Be<sub>2</sub>C<sub>3</sub> (Pnnm), under uniaxial strain of +1.2% in the [010] direction by GGA-PBEsol -> mean atomic volume 8 Å3/atom
Ag2CdPbTe4 (I-42m) by PET-OMat-S (machine-learned potential) -> mean atomic volume 36 Å3/atom